First-principles data

| crystal | symmetry | system | theory | remark | defect formation energy [eV] |
|---|---|---|---|---|---|
| C₄Si₃Sn | P3m1, #156 | neutral Si-site vacancy (V_Si) (site 2 of 3), -1.5% biaxial epitaxial strain on (0001) (ordered-phase indexing), 32-atom simulation cell, elemental phases as reference | PBE+D3(BJ) | doubtful: it includes the strain energy of another functional's geometry | 7.21 |